Computed values

With r²SCAN, we obtain for self-trapped holes (a peroxide at charge +2) in amorphous InGaZnO4 of low density (5.53 g/cm³) (within a few Å of an O site at EV, original bond distances 1.95 Å (Ga–O) and 1.97/2.04/2.08 Å (Zn–O)) (remark: a learned potential made the glass; not checked against measurements, and a related check on crystals missed; a single hole may be bound too weakly; one site in one model; includes a lasting rearrangement of the glass; a lower form of another sort isn't counted; the holes would rather be in the valence band) a correlation energy U of -1.14 eV.

With TASK, we obtain for interstitial H near the interface of SiO2 on relaxed Si0.5Ge0.5(001) (1.0 Å into the amorphous SiO2 from interface 2, bonded to 1 Ge + 1 Si at charge +1, bonded to 1 Si at charge -1) (remark: one site in one model; the same calculation in HSE06 missed its lab check) a U_eff (q = 0) of 0.13 eV.

With r²SCAN, we obtain for a-In-Ga-O (In:Ga = 1:5) containing an O_i defect (at a site where it relaxes in charge state 0 to a peroxide ion, with O–Ga bonds of 2.00 and 2.09 Å on one O and 1.87 and 1.99 Å on the other) (remark: a learned potential made the glass; not checked against measurements, and a related check on crystals missed; a single hole may be bound too weakly; one site in one model; includes a lasting rearrangement of the glass) a correlation energy U of -0.68 eV.

Calculations on O_i near the Al2SiO5/GaN(0001) interface (at 1.3 Å from interface 2 into amorphous Al2SiO5 (GaN (000-1), N face, against Al2SiO5), q = +2: bonded to 2 Al + 1 Si, q = -2: bonded to 3 Al) with r²SCAN (remark: one site in one model; the defect moves or rebonds away from this site; its depth differs with its charge; the same calculation in HSE06 missed its lab check) yield a U_eff (q = 0) of 2.20 eV.

With r²SCAN, we obtain for interstitial O near the interface of Al2O3 on cation-terminated In0.5Ga0.5As(001) (0.7 Å into the In0.5Ga0.5As from interface 2, the lower cation-terminated (001) face of In0.5Ga0.5As against Al2O3, bonded to 1 As + 1 In at charge +2, bonded to 1 Al + 1 Ga + 1 In at charge -2) (remark: one site in one model; includes a wider rearrangement of the stack; the defect moves or rebonds away from this site; not converged with the cell's size; a charge may be bound only by the small cell; its depth differs with its charge; the same calculation in HSE06 missed its lab check) a U_eff (q = -1) of -0.71 eV.

With HSE06, we obtain for a Si vacancy near the interface of SiO2 on Si(111) (1.9 Å into the Si from interface 1, at a site bonded to 4 Si) (remark: one site in one model; a nearby site is lower; a lower state of another sort isn't counted; this method missed its lab check) a U_eff (q = +1) of 0.29 eV and a U_eff (q = 0) of 0.89 eV.

With TASK, we obtain for interstitial C near the interface of SiO2 on the polar faces of 4H-SiC (2.1 Å into the amorphous SiO2 from interface 1, the Si face, (0001), of 4H-SiC against SiO2, bonded to 1 O at charge +2, bonded to 1 H + 1 O + 1 Si at charge -1) (remark: one site in one model; the defect moves or rebonds away from this site; the same calculation in HSE06 missed its lab check) a U_eff (q = 0) of 3.39 eV.

Calculations on O_i near the a-Al2O3/a-SiO2 interface (5.5 Å from interface 1 in a-SiO2, bonded to 2 Si for q = +1 and to 2 Si for q = -2) with TASK (remark: one site in one model; includes a wider rearrangement of the stack; the defect moves or rebonds away from this site; not converged with the cell's size; its depth differs with its charge; the same calculation in HSE06 missed its lab check) yield a U_eff (q = 0) of 1.17 eV and a U_eff (q = -1) of -1.12 eV.

With r²SCAN, we obtain for H interstitial near SiO2 on both polar faces of Al0.25Ga0.75N (within amorphous SiO2, 1.0 Å from interface 1 (Al0.25Ga0.75N (0001), metal face, against SiO2), bonding to 1 O for Q = +1 and to 1 Ga for Q = -1) (remark: one site in one model; the H stays a proton, with its electrons on the stack's own atoms; the same calculation in HSE06 missed its lab check) a U_eff (q = 0) of -1.46 eV.

With HSE06, we obtain for O_i near the a-Al2O3/a-InGa3Zn2O8 interface (0.8 Å into amorphous InGa3Zn2O8 from interface 1, bonded to 1 O + 1 Zn at charge +1 and to 1 Al + 1 Ga + 1 Zn at charge -2) (remark: one site in one model; includes a wider rearrangement of the stack; the defect moves or rebonds away from this site; its depth differs with its charge; this method missed its lab check) a U_eff (q = 0) of 1.03 eV.

With TASK, we obtain for a Ga vacancy near the interface of Al2O3 on Ga-terminated GaAs(001) (9.0 Å into the GaAs from interface 2, the lower cation-terminated (001) face of GaAs against Al2O3, at a site bonded to 4 As) (remark: one site in one model; the same calculation in HSE06 missed its lab check) a U_eff (q = -2) of 0.31 eV.

Calculations on S_O near the a-HfO2/monolayer MoS2 interface (a-HfO2 side, 1.4 Å from interface 2, site with 3 Hf nearest neighbors) with HSE06+D3(BJ) (remark: one site in one model; includes a wider rearrangement of the stack; this method missed its lab check) yield a U_eff (q = +1) of -1.90 eV.